{"compound": "Bi2O2ClBr", "space_group": "P21/m, #11", "system": "ultrathin sheet, 1-layer-thick film", "method": "HSE06@PBE", "E_vac − E_VBM [eV]": 8.01}
{"compound": "SnSi5", "space_group": "P3m1", "system": "(11-20) surface, 4.0 Å film, hydrogen-capped", "method": "DFT-PBE", "E_vac − E_VBM [eV]": 5.08}